First-principles data

underdense amorphous InGaZnO4 of density 5.53 g/cm³, O atom (neighbours Ga at 1.85 Å (which has 4 O), Ga at 1.90 Å (4 O), In at 2.16 Å (6 O)), undefected host, quenched structure no. 2, broadening width 1 eV, energies corrected to reproduce the experimental peak in ZnO by r²SCAN with half a core hole (remark: such values missed their lab check; a learned potential made the glass) => O K-edge absorption onset at a cross section of 0.25 Mb 532.67 eV, E_centroid (O K-edge XAS, 528–548 eV) 538.89 eV, energy of the 1st of 4 peaks in the oxygen K-edge X-ray absorption spectrum 534.9 eV, O K-edge NEXAFS peak energy (2nd peak out of 4) 536.6 eV, energy of the 3rd of 4 peaks in the O K-edge XAS spectrum 539.4 eV, oxygen K-edge absorption peak energy (4th of 4 peaks) 544.4 eV